Calculated properties

| Formula | Space group | Case | Method | Result |
|---|---|---|---|---|
| Y2CSe | R-3m | - | hybrid DFT (HSE06) | calculated smallest direct band-gap energy E<sub>g</sub>,dir 0.85 eV; calculated band gap in the presence of spin-orbit coupling 0.29 eV; calculated SOC-corrected minimum direct gap 0.84 eV |
| monoclinic Sc<sub>2</sub>EuTe<sub>4</sub> | P2/m | 151Eu Mössbauer spectrum | r2SCAN+rVV10 | δ<sub>IS</sub> (Eu, rel. to EuF<sub>3</sub>) -11.1 mm/s; Mössbauer quadrupole coupling of europium -5.36 mm/s; EFG V<sub>zz</sub> (Eu) -4.26 ×10²¹ V/m²; η of the EFG at Eu 0.48 |
| tetragonal Al<sub>2</sub>Ga<sub>2</sub>Y | I4/mmm | - | DFT (r2SCAN) | imaginary part of the interband dielectric function at 0.5 eV 42; imaginary part of the interband dielectric function at 0.75 eV 34; imaginary part of the interband dielectric function at 1 eV 33; imaginary part of the interband dielectric function at 1.25 eV 37; imaginary part of the interband dielectric function at 1.5 eV 30; imaginary part of the interband dielectric function at 2 eV 24 |
| Y6Si2BiSe3 | C2/m | - | r2SCAN+rVV10 | D(E<sub>F</sub>) with spin-orbit interaction 0.19 per eV per atom |
| hexagonal HfYB<sub>4</sub> | P6/mmm | - | DFT (r2SCAN) | mean imaginary part of the interband dielectric function from 800 to 2500 nm 5.2 |
| EuY3 | Imm2 | - | DFT (r2SCAN) | cell volume per atom 35 Å^3/atom |
| tetragonal Ni<sub>2</sub>ErSi<sub>2</sub> | I4/mmm | - | DFT (r2SCAN) | bare Drude plasma energy 5.15 eV; minimum unscreened plasma energy over polarizations 4.64 eV; energy of the lowest plasmon mode 17.21 eV; plasmonic figure of merit −ε′/ε″ at 633 nm 0.20; solar-weighted absorptance of an optically thick sample 42 %; VLT (10 nm film) 42 % |
| cubic PuLiCs<sub>2</sub>Cl<sub>6</sub> | Fm-3m | - | r2SCAN+U | shortest Li–Cl distance 2.60 angstrom; shortest Pu–Cl distance 2.72 angstrom; shortest Cs–Cl distance 3.76 angstrom |
| tetragonal AlPdIrMn | I-4m2 | - | DFT (r2SCAN) | energy width ΔE of the hyperbolic window 0.00 eV; mean imaginary part of the interband dielectric function from 800 to 2500 nm 35 |
| monoclinic AcCa<sub>2</sub>SbO<sub>6</sub> | Pc | - | DFT (r2SCAN) | ⟨q<sub>Bader</sub>⟩(Ca) 1.59 e; ⟨q<sub>Bader</sub>⟩(Ac) 2.28 e; ⟨q<sub>Bader</sub>⟩(Sb) 3.02 e; ⟨q<sub>Bader</sub>⟩(O) -1.41 e |
| tetragonal BiAgPd<sub>5</sub> | P4/mmm | - | DFT (r2SCAN) | mean imaginary part of the interband dielectric function from 800 to 2500 nm 34 |
| monoclinic In<sub>3</sub>Ag<sub>2</sub>Sr<sub>2</sub> | C2/m | - | DFT (r2SCAN) | K<sub>0</sub> 44 GPa |